Computed values

r²SCAN+SOC run on Y₂Sc₃AlN₆ (C2, monoclinic), Zr replacing Sc (site 2 of 3), 1 in every 12 substituted finished: ΔE_sub = 0.02 eV